First-principles data

r2SCAN+rVV10 gives neutral interstitial oxygen (O_{i}) in Sn2Ti2ZrS10 in #156 (pure-element reservoirs, 45-atom supercell) a defect formation enthalpy ΔHf of -1.01 eV. r2SCAN+SOC predicts that neutral interstitial argon (Ar_{i}) in Cd5Rh2 in #55 (28-atom simulation cell, Rh-rich chemical potentials) (remark: doubtful: it includes the strain energy of another functional's geometry) has a defect formation enthalpy ΔHf of 4.17 eV.